Calculated properties

With r²SCAN, we obtain for LiMg2AlO4 (I-42m) a volume of 11.0 Å³/atom.
With r²SCAN, we obtain for In2SeS (R3m) a volume of 24.9 Å³/atom.
With HSE, we obtain for hexagonal MgTi₅ (P-6m2) a volume of 17.9 Å³/atom.
Calculations on rhombohedral Ca₃Sb₂S₄Te₂ (R-3m) (+1.5% (0001) biaxial strain) with HSE06+D3(BJ) (remark: without LO-TO splitting) yield a highest zone-center phonon frequency of 322 cm-1.
With r²SCAN+SOC, we obtain for trigonal Fe₇Al₂ (P-3m1) (+3.6% (0001) biaxial strain) a density of states within about 0.2 eV of the Fermi level of 0.530 states/eV per atom, a largest spin moment on one atom of 2.695 μB and a largest orbital moment on one atom, in size of 0.061 μB.
Calculations on cubic MnCu₄In (F-43m) with r²SCAN yield a volume of 13.8 Å³/atom.
Calculations on trigonal Ti₄S₅Te₃ (P3m1) (-1.2% uniaxial strain parallel to [11-20]) with LDA yield a density of states within about 0.4 eV of the Fermi level of 0.524 states/eV per atom, an energy relative to the unstrained cell of 0.686 meV/atom and a uniaxial stress, positive in tension of -0.850 GPa.
With LDA, we obtain for NaBaSeF (P4/nmm) (remark: doubtful: it includes the strain energy of another functional's geometry) a formation energy of -2.44 eV/atom.